First-principles data

tetragonal MgPd$_9$In$_2$ intermetallic [P4/mmm] by r²SCAN => g(E$_F$) 0.87 per eV per atom
orthorhombic lithium vanadium chloride Li$_2$VCl$_4$ [Cmmm] by r2SCAN+U => c-axis electron effective mass 1.6 mₑ, electron effective mass along a 2.4 mₑ, b-axis electron effective mass 28 mₑ
ScVMn4 [R3m] by r²SCAN => mean Sc Bader volume 11.3 Å^3, mean V Bader volume 15.4 Å^3, mean Mn Bader volume 16.5 Å^3
monoclinic cesium rubidium zinc germanide Cs$_3$RbZn$_2$Ge$_2$ [Pm] by r2SCAN + SOC => spin-splitting energy ΔE (VB) 0.00 meV, spin-splitting parameter α of the valence band 0.05 eV Å, spin-splitting energy ΔE (CB) 0.00 meV
orthorhombic LuCm$_3$V$_4$O$_{16}$ [C222] by r²SCAN => main component V$_{zz}$ of the EFG tensor at Lu 10.9 ×10²¹ V/m², Lu-site field-gradient asymmetry parameter 0.32, Lu quadrupolar coupling constant C$_Q$ (absolute value) 916 MHz, highest pure quadrupole resonance frequency of lutetium 194 MHz
C28H32N6 [P-1] by r2SCAN+rVV10 => mean C Bader volume 9.7 Å^3, mean H Bader volume 6.9 Å^3, mean N Bader volume 14.8 Å^3
tetragonal RuPd$_3$In$_4$ intermetallic [P4/mmm] by r²SCAN => calculated band gap 0.00 eV
rhombohedral silver ruthenium oxide AgRuO$_3$ [R$\bar{3}$] by HSE06 => calculated band gap 1.61 eV
orthorhombic Sc$_3$Fe intermetallic [Cmcm] by r²SCAN => unscreened plasma frequency 1.45 eV, root-mean-square Fermi velocity 1.52 ×10⁵ m/s, ρλ 39.4 ×10⁻¹⁶ Ω m², smallest intraband plasma frequency 1.27 eV, highest plasma frequency ω$_p$ in any direction 1.67 eV, resistivity × MFP along the best axis 30.5 ×10⁻¹⁶ Ω m²
orthorhombic lithium thorium phosphide Li$_5$ThP$_3$ [Cmcm] by r²SCAN => electron effective mass along a 0.29 mₑ, c-axis electron effective mass 0.30 mₑ, b-axis electron effective mass 2.4 mₑ
tetragonal lanthanum cobalt palladium arsenide LaCoPdAs$_2$ [P4/nmm] by r²SCAN => g(E$_F$) 0.40 per eV per atom
monoclinic BaPbGeS$_4$ [P2$_1$/m] by r2SCAN+rVV10 => ΔE$_f$ -1.16 eV/atom
SrBi2 [P21/m] by r2SCAN+rVV10 => main component V$_{zz}$ of the EFG tensor at Sr 1.70 ×10²¹ V/m², Sr-site field-gradient asymmetry parameter 0.19, Sr quadrupolar coupling constant C$_Q$ (absolute value) 12.5 MHz, highest pure quadrupole resonance frequency of strontium 2.08 MHz
monoclinic Pb$_2$TeO$_5$ [C2/c] by r²SCAN => calculated minimum direct energy gap 2.95 eV, calculated band gap including spin-orbit coupling 2.57 eV
orthorhombic Y$_3$Ru$_2$Rh intermetallic [Cmmm], 99Ru Mössbauer spectrum by r²SCAN => ⟨δ⟩ relative to Ru metal -0.20 mm/s
orthorhombic GdO(IO$_3$) [Pca2$_1$] by HSE06 => calculated minimum direct energy gap 4.12 eV, calculated band gap including spin-orbit coupling 3.86 eV
monoclinic LaAg$_2$Sn$_2$ intermetallic [P2$_1$/m] by r²SCAN => mean atoms-in-molecules (AIM) charge on La 1.56 e, mean atoms-in-molecules (AIM) charge on Ag -0.55 e, mean atoms-in-molecules (AIM) charge on Sn -0.23 e
orthorhombic TlCu$_2$Br$_2$Cl [Cmcm] by r2SCAN+rVV10 => main component V$_{zz}$ of the EFG tensor at Tl 8.48 ×10²¹ V/m², Tl-site field-gradient asymmetry parameter 0.02, main component V$_{zz}$ of the EFG tensor at Cu 2.73 ×10²¹ V/m², Cu-site field-gradient asymmetry parameter 0.90, Cu quadrupolar coupling constant C$_Q$ (absolute value) 14.5 MHz, highest pure quadrupole resonance frequency of copper 8.19 MHz
tetragonal barium silver oxide BaAg$_2$O$_4$ [I4$_1$/a] by r²SCAN => n(Ag 4d) per atom summed over filled states 9.1, occupied Ag 4d band center relative to the valence band maximum -4.07 eV, n(Ba 5p) per atom summed over filled states 5.9, occupied Ba 5p band center relative to the valence band maximum -10.18 eV, n(O 2p) per atom summed over filled states 5.0, occupied O 2p band center relative to the valence band maximum -2.08 eV
cubic MnCo$_7$ intermetallic [Fm$\bar{3}$m] by HSE06 => calculated band gap 0.00 eV
triclinic KMg$_2$FeAlSi$_3$O$_{12}$ [P1] by r2SCAN+U => average spin moment m$_s$ per Fe site including the moments it induces 4 μ_B
Ra6EuCl2F12 [P-6] by r²SCAN => NN Eu–F separation 2.40 angstrom, NN Ra–F separation 2.68 angstrom, NN Ra–Cl separation 3.41 angstrom
monoclinic Pt$_8$Cu$_2$In intermetallic [C2/m] by r²SCAN => NN Pt–Cu separation 2.67 angstrom, shortest Pt–Pt distance 2.72 angstrom, NN Pt–In separation 2.78 angstrom
Cr3Rh2Ir3 [Immm] by r²SCAN => mean Cr Bader volume 9.5 Å^3, mean Rh Bader volume 14.4 Å^3, mean Ir Bader volume 17.3 Å^3